Computed values

Q: What does DFT-r2SCAN give for In7N3Sb4 (#146) (remark: without LO-TO splitting)?
A: The highest optical phonon frequency at Γ is 475 cm⁻¹.